Calculated properties

According to r²SCAN, Mn4SnSe8 (space group F-43m) has an elastic shear modulus of 17 GPa and an E of 45 GPa.

According to r2SCAN+rVV10, Sr5NiBi2 (space group Pbam, no. 55) has an elastic shear modulus of 20 GPa and an E of 49 GPa.

At the GGA-PBEsol level, Ti3NbC2N2 (space group R-3m, no. 166) shows an elastic shear modulus of 205 GPa and an E of 498 GPa.

According to r²SCAN, Mo3N (space group Amm2, no. 38) has an elastic shear modulus of 136 GPa and an E of 356 GPa.

According to r²SCAN, Ti2Si2PSe (space group P21/m, no. 11) has an elastic shear modulus of 90 GPa and an E of 220 GPa.

At the r²SCAN level, KB5C (space group P4/nmm, no. 129) shows an elastic shear modulus of 131 GPa and an E of 307 GPa.

According to r²SCAN, VFeB6 (space group Pmn21, no. 31) has an elastic shear modulus of 223 GPa and an E of 530 GPa.

At the r²SCAN level, PbTiTeO6 (space group P312, no. 149) shows an elastic shear modulus of 45 GPa and an E of 117 GPa.

According to r²SCAN, NbPt (space group P4/mmm, no. 123) has an elastic shear modulus of 124 GPa and an E of 318 GPa.

At the r²SCAN level, Sr4Sc13Hf6In5C8O4 (space group I4/mmm) shows an elastic shear modulus of 56 GPa and an E of 137 GPa.

According to r2SCAN+rVV10, BiTcO5 (space group P-1, no. 2) has an elastic shear modulus of 11 GPa and an E of 27 GPa.

According to r2SCAN+rVV10, Gd2BiO2 (space group I4/mmm) has an elastic shear modulus of 38 GPa and an E of 98 GPa.

According to r2SCAN+D4, SbS2 (space group C2/m) has an elastic shear modulus of 16 GPa and an E of 40 GPa.

At the r²SCAN level, Al8B4C3 (space group R-3c) shows an elastic shear modulus of 137 GPa and an E of 319 GPa.

According to r2SCAN+rVV10, InTeCl (space group P213, no. 198) has an elastic shear modulus of 3 GPa and an E of 8 GPa.

According to r²SCAN, CoAl3Si2O10 (space group Pca21, no. 29) has an elastic shear modulus of 93 GPa and an E of 238 GPa.

According to r²SCAN, Ti3Mo2Au3C4 (space group P-3m1, no. 164) has an elastic shear modulus of 80 GPa and an E of 212 GPa.

At the r²SCAN level, Ti8CN7 (space group Fm-3m, no. 225) shows an elastic shear modulus of 205 GPa and an E of 498 GPa.

At the r²SCAN level, CsTh6Al7Ge2Si9 (space group P-6m2, no. 187) shows an elastic shear modulus of 43 GPa and an E of 109 GPa.

According to r2SCAN+U, YCuWO6 (space group Pna21, no. 33) has an elastic shear modulus of 90 GPa and an E of 229 GPa.

According to r²SCAN, double perovskite Sr2InSbO6 has an elastic shear modulus of 76 GPa and an E of 195 GPa.

According to r2SCAN+rVV10, AsTe2 (space group C2, no. 5) has an elastic shear modulus of 9 GPa and an E of 22 GPa.

At the r²SCAN level, LiCdZn7GaSe2S8 (space group P21) shows an elastic shear modulus of 29 GPa and an E of 76 GPa.

According to r²SCAN, Ni2Cu3Al3 (space group R-3m, no. 166) has an elastic shear modulus of 58 GPa and an E of 155 GPa.